Computed values

Ba2HfS4(001)/GaAs(100); r2SCAN+rVV10 with HSE06 band edges; valence band step from GaAs to Ba2HfS4: -2.05 eV; conduction band step from GaAs to Ba2HfS4: -1.73 eV
Fm-3m NaF(100) on Fd-3m Ge(100); r2SCAN+rVV10 with HSE06 band edges; valence band step from Ge to NaF: -5.26 eV; conduction band step from Ge to NaF: 2.90 eV